Calculated properties

Task: estimate the DFT (r2SCAN) result for Ca₂RhZn (Amm2).
Answer: K0 44 GPa

Q: What does DFT (r2SCAN) give for Nb₄C₂BiS (P6̄m2)?
A: The K0 is 165 GPa.

Task: estimate the DFT (r2SCAN) result for ScZr₃N₄ (Pm3̄m).
Answer: K0 254 GPa

Q: What does DFT (r2SCAN) give for BaSr3Au2 (C2/m)?
A: The K0 is 20 GPa.